TaNbMoP3 (Cm), (010) surface, 9.8 Å film by DFT-r2SCAN -> surface energy 2.55 J/m2
Ag$_2$Ba$_4$O(100) surface (P2$_1$/m, monoclinic), film thickness 14.6 Å by BEEF-vdW (remark: doubtful: it includes the strain energy of another functional's geometry) -> surface energy 0.48 J/m2
Cs$_2$PoAt$_6$(111) surface (Fm$\bar{3}$m, cubic), film thickness 6.9 Å by DFT-HSE06 -> surface energy 0.04 J/m2
Ga$_2$AgPt$_3$(110) surface (P4/mmm, tetragonal), film thickness 6.1 Å by DFT-r2SCAN -> surface energy 1.21 J/m2
InWO$_4$(010) surface (Cmmm, orthorhombic), film thickness 7.0 Å by r2SCAN+rVV10 -> surface energy 0.99 J/m2
Al$_2$GaB$_2$N$_5$(010) surface (Imm2, orthorhombic), film thickness 21.4 Å by DFT-PBEsol -> surface energy 2.92 J/m2
Cd3SSe2 (Cc), (010) surface, 19.1 Å film by WC (remark: doubtful: it includes the strain energy of another functional's geometry) -> surface energy 0.36 J/m2
dicalcium plumbide(100) surface (Pnma, orthorhombic), film thickness 7.4 Å by DFT-HSE06 (remark: doubtful: it includes the strain energy of another functional's geometry) -> surface energy 0.61 J/m2